First-principles data

formula	symmetry	functional	remark	formation energy [eV atom⁻¹]
Cu$_{8}$Se	I4/mmm	optPBE-vdW	doubtful: it includes the strain energy of another functional's geometry	0.07